{"compound": "Ti5Ta4Co", "space_group": "P4/mmm", "method": "SOGGA11", "D(E) averaged from about 0.2 eV below to about 0.2 eV above E_F [states/eV per atom]": 1.508}
{"compound": "La2Ni3ZnSb4", "space_group": "P-4m2", "system": "+1% [110] uniaxial strain", "method": "r²SCAN", "remark": "doubtful: the average over energy may be far from the value at the Fermi level itself, and can even change the other way", "D(E) averaged from about 0.2 eV below to about 0.2 eV above E_F [states/eV per atom]": 0.369}